r²SCAN+rVV10 on r²SCAN geometries gives interstitial La in Si-rich a-SiN:H (13 at.% H) (total charge +1, sample mean over the set of cells) (remark: not checked against measurements; the glass is a bond-switching model) a barrier to migrate 10 Å from its lowest site of 3.27 eV. r²SCAN+rVV10 on r²SCAN geometries predicts that an extra Co atom in amorphous Sc2O3 (charge +2, mean over cells) (remark: not checked against measurements; a learned potential made the glass) has a barrier to migrate 10 Å from its lowest site of 1.84 eV. r²SCAN+rVV10 on r²SCAN geometries gives an extra Co atom in amorphous GeO2 (charge +2, mean over cells) (remark: not checked against measurements; a learned potential made the glass) a barrier to migrate 10 Å from its lowest site of 1.38 eV. PBEsol on r²SCAN geometries gives Al_i in amorphous GeSe (total charge +2, sample mean over the set of cells) (remark: not checked against measurements; a learned potential made the glass; charge or spin leaves the guest in some cells; a lower path may be missing) a barrier to migrate 10 Å from its lowest site of 1.38 eV. r²SCAN+rVV10 on r²SCAN geometries predicts that an interstitial Cr atom in amorphous hydrogenated silicon nitride, a-SiN:H, containing 20 at.% H (total charge 0, sample mean over the set of cells) (remark: not checked against measurements; the glass is a bond-switching model; a lower path may be missing; the guest binds to a flaw of the glass in some cells) has a barrier to migrate 10 Å from its lowest site of 2.66 eV. DD-PBE0 on r²SCAN geometries predicts that Y_i in amorphous Ta2O5 (total charge +3, sample mean over the set of cells) (remark: not checked against measurements; a learned potential made the glass) has a barrier to migrate 10 Å from its lowest site of 2.78 eV. DD-PBE0 on r²SCAN geometries gives Co_i in amorphous Si4O5N2 (total charge +1, sample mean over the set of cells) (remark: not checked against measurements; a learned potential made the glass) a barrier to migrate 10 Å from its lowest site of 1.51 eV. HSE06 on r²SCAN geometries gives Sr_i in amorphous Si2N2O (total charge 0, sample mean over the set of cells) (remark: not checked against measurements; a learned potential made the glass; the guest binds to a flaw of the glass in some cells; a lower path may be missing; the glass settles at the lowest site, which raises the barrier) a barrier to migrate 10 Å from its lowest site of 4.26 eV. HSE06 on r²SCAN geometries gives an extra Tl atom in porous organosilicate glass (SiCOH) with two methyl groups to three Si (charge +1, mean over cells) (remark: not checked against measurements; the glass is a bond-switching model; a saddle is unconfirmed) a barrier to migrate 10 Å from its lowest site of 0.36 eV. HSE06 on r²SCAN geometries gives an extra Rh atom in amorphous ZrO2 (charge 0, mean over cells) (remark: not checked against measurements; a learned potential made the glass) a barrier to migrate 10 Å from its lowest site of 2.18 eV. r2SCAN predicts that an extra Zn atom in amorphous Zr2Al2O7 (charge +2, mean over cells) (remark: not checked against measurements; a learned potential made the glass; a lower path may be missing) has a barrier to migrate 10 Å from its lowest site of 2.38 eV. DD-PBE0 on r²SCAN geometries predicts that Cs_i in amorphous La2O3 (total charge +1, sample mean over the set of cells) (remark: not checked against measurements; a learned potential made the glass; a saddle is unconfirmed; a lower path may be missing; the glass settles at the lowest site, which raises the barrier) has a barrier to migrate 10 Å from its lowest site of 3.29 eV.